Calculated properties

| Formula | Symmetry | Theory | Formation energy from the elements [eV per atom] |
|---|---|---|---|
| CrCu₁₃Ge₃S₁₆ | No. 218 | DFT-r2SCAN | -0.45 |
| PbTlSeI | No. 160 | r²SCAN+rVV10 | -0.64 |
| Pd7InGe2 | I4/mmm | DFT-r2SCAN | -0.51 |
| InPd₃Sb₂ | No. 63 | DFT-r2SCAN | -0.49 |
| Ca₂Rh₅B₂Bi | No. 127 | DFT-r2SCAN | -0.56 |
| LaZn4Si3 | P4/mmm | DFT-r2SCAN | -0.27 |
| AlNi₆Hf | No. 123 | DFT-r2SCAN | -0.46 |
| MoVTiO₆ | No. 102 | r²SCAN+U | -2.58 |